tetragonal ordered PuSb<sub>0.5</sub>P<sub>0.5</sub> (P4/mmm) by HSE12s => calculated bandgap 0.00 eV
BaBi3 (Pm-3m) by HSE => calculated bandgap 0.00 eV
monoclinic intermetallic Ag<sub>4</sub>Zn (C2/m) by r2SCAN+SOC => calculated bandgap 0.00 eV
Ta5Mo4Pt (P4/mmm), (110) surface, 9.1 Å film by r2SCAN+SOC => calculated bandgap 0.00 eV
CaSc2Pt3 (P4/mmm), (101) surface, 12.4 Å film by HISS => calculated bandgap 0.00 eV
orthorhombic rubidium thallium phosphide (Rb<sub>2</sub>TlP) (Amm2) by vdW-DF3-opt1 => calculated bandgap 0.30 eV
NbFeS5 (P21/m), sheet, 2 layers by HSEsol => calculated bandgap 0.00 eV
monoclinic Ag<sub>2</sub>SiSe<sub>3</sub> (P2<sub>1</sub>/c), (010) slab, 3.4 Å slab by HISS+SOC => calculated bandgap 3.24 eV
PtSn2 (P21/c), (010) surface, 9.9 Å film by HISS => calculated bandgap 0.00 eV
monoclinic intermetallic TaNb<sub>3</sub>Ru<sub>5</sub>Co (Cm) by HSE => calculated bandgap 0.00 eV
tetragonal strontium palladium gold arsenide (SrPdAuAs<sub>2</sub>) (P4/nmm) by DFT-LDA => calculated bandgap 0.00 eV
trigonal ordered PdSe<sub>0.75</sub>S<sub>1.25</sub> (P3m1) by HSE03 => calculated bandgap 0.00 eV
orthorhombic strontium calcium magnesium phosphide (SrCaMgP<sub>2</sub>) (Cmc2<sub>1</sub>) by HSE => calculated bandgap 1.85 eV
hexagonal intermetallic SrAuAg (P-6m2), (11-20) slab, 4.7 Å slab by HSE => calculated bandgap 0.00 eV
monoclinic intermetallic In<sub>5</sub>Sn<sub>6</sub> (C2/m), (110) slab, 16.2 Å slab by DFT-LDA => calculated bandgap 0.00 eV
Pb5SnSe6 (Amm2), sheet, 1 layer by HSE => calculated bandgap 1.71 eV
trigonal Hf<sub>2</sub>TaC<sub>2</sub>N (P3m1) by HSE12s => calculated bandgap 0.00 eV
cubic intermetallic YScIrNi (F-43m), (110) slab, 11.6 Å slab by v2-sregTM => calculated bandgap 0.00 eV
Hf4CuP (P4/mcc), (101) surface, 4.0 Å film by HSE => calculated bandgap 0.00 eV
CoCu3Al (I4mm), (110) surface, 7.5 Å film by HISS => calculated bandgap 0.00 eV
trigonal In<sub>2</sub>GaAs<sub>2</sub>Sb (P-3m1), (10-10) slab, 6.8 Å slab by r²SCAN => calculated bandgap 0.00 eV
tetragonal intermetallic Ti<sub>2</sub>CrIr (P4/mmm) by WC => calculated bandgap 0.00 eV
tetragonal thorium germanide (Th<sub>2</sub>Ge) (I4/mcm), (101) slab, 11.6 Å slab by HSE => calculated bandgap 0.00 eV
barium silver silicide (BaAgSi), slab model of the (11-20) surface, ~11 Å thick, indexed on the ordered crystal's axes by vdW-DF3-opt1 => calculated bandgap 0.00 eV
rhombohedral palladium platinum telluride (PdPt<sub>3</sub>Te<sub>8</sub>) (R-3) by HSE => calculated bandgap 0.00 eV
tetragonal intermetallic Ta<sub>2</sub>Ru<sub>3</sub>Al (P4/mmm), (101) slab, 5.9 Å slab by GGA-PBEsol => calculated bandgap 0.00 eV
monoclinic ordered ZnSe<sub>0.5</sub>Te<sub>0.5</sub> (Cm) by HISS => calculated bandgap 2.35 eV [experiment: ZnSe0.5Te0.5 (alloy, F-43m): band gap 2.12 eV]
orthorhombic intermetallic Sc<sub>2</sub>Ru<sub>3</sub>In (Cmmm), (100) slab, 8.8 Å slab by r2SCAN+D3(BJ)-ATM => calculated bandgap 0.00 eV
trigonal ordered Al<sub>0.5</sub>Ga<sub>0.5</sub>N (P3m1) by HSE06@PBE => calculated bandgap 4.09 eV
barium platinum phosphide (Ba<sub>4</sub>PtP), slab model of the (001) surface, roughly 10 angstroms thick, using the ordered phase's crystallographic axes, outermost platinum atoms replaced by palladium by HSE => calculated bandgap 0.00 eV
tetragonal intermetallic BaMgAg<sub>2</sub>In (I-4m2), (100) slab, 9.0 Å slab by HISS => calculated bandgap 0.00 eV
monoclinic intermetallic PtNi<sub>2</sub> (C2/m), (010) slab, 3.7 Å slab by r²SCAN => calculated bandgap 0.00 eV